First-principles data

Compound & Space group & Method & Hole mass (at 12° from [101]) [m_e] & Hole mass (at 7° from [10−1]) [m_e] \\
\hline
Rb$_2$(H$_3$PO$_4$)(SeO$_4$) & No. 7 & DFT-r2SCAN & 6.0 & 11 \\